Simulation summary

monoclinic Pd5PtSi3 in #8, neutral missing palladium atom (site 3 of 3), 27-site supercell
functional: PBEsol
mean outward shift of the defect site's first shell of neighbours: 0.000 Å
largest shift of a host atom: 0.181 Å

cubic AsLiMg (110) in #216, 4.4 Å thick layer
functional: r2SCAN
theoretical band gap: 2.04 eV

cubic GaN
functional: HSE06@PBE
theoretical band gap: 2.74 eV
expt.: band gap 3.3 eV (cubic)

Zr2GeSiO8 in I-4, neutral Zr vacancy (site 2 of 2), 24-atom cell
functional: PBEsol
net spin moment of the cell: 4 μB
largest spin moment on one atom: 0.545 μB